Calculated properties

monoclinic Rb2In2HfO6 in C2/m by r²SCAN -> net magnetization 0.00 μ_B/atom
LiZnInO3 in Imm2 by r²SCAN -> volume per atom 10.4 Å3/atom
(112)-oriented tetragonal Th3Rh2B2C3 surface in I4/mmm by r²SCAN -> E_surf 1.47 J/m2
tetragonal SnClF3 in I4mm by r2SCAN+rVV10 -> computed band gap Eg 3.19 eV
tetragonal CsNdTi2O6 in P4/mmm by r²SCAN -> weighted surface energy γ̄ (Wulff shape) 0.50 J/m2, relative area of the most exposed facet family in the Wulff construction 46 %, Wulff shape flatness 2.42, elongation of the equilibrium crystal shape 1, E_form (5 nm NP) -3.186 eV/atom
tetragonal VW6Mo2As in P4/nmm by r²SCAN -> volume per atom 15.7 Å3/atom
SiO2 (framework type CAN) at T = 360 K and p = 8 bar by PBE-D3(BJ) -> energy relative to quartz 10.4 kJ/mol per T
K3ScBr6 in R3 by r2SCAN+rVV10 -> net magnetization 0.00 μ_B/atom
rhombohedral LiMgF3 in R3c by r²SCAN -> volume per atom 9.9 Å3/atom
(20-1)-oriented monoclinic VOF3 surface in Cc by r2SCAN+rVV10 -> E_surf 0.23 J/m2
Si: the Si(001) surface with 2 Cl and 2 Ge added, structure 5f7779 by PBEsol -> energy change from the start -0.48 eV
hexagonal antiperovskite Ba3BiN by r2SCAN+rVV10 -> density ρ 6.30 g/cm^3, decomposition energy (negative if stable) -160 meV atom⁻¹, E_coh 3.89 eV/atom